First-principles data

three-step thermal ALD of Ir on the Ir(211) surface with sequential Ir(CH2CHCH2)3, O2 and H2 exposures, doses: 10 Pa for 2 s then 100 Pa for 10 s then 100 Pa for 10 s, with 5 s purges / a mean-field microkinetic model on rev-vdW-DF2 (worse than guessing on published processes) (remark: this model missed its lab check; every site acts as a step edge in the model; the precursor already loosens a ligand as it lands; the model has no sink for the precursor's carbon, so any that stays limits growth; unlimited, CVD-like growth from an endless supply of gas, with solid C favoured; the outcome rests on a by-product's vapour pressure, which is very unsure) / net areal density of Ir atoms added per cycle at 400 °C 60 atoms/nm²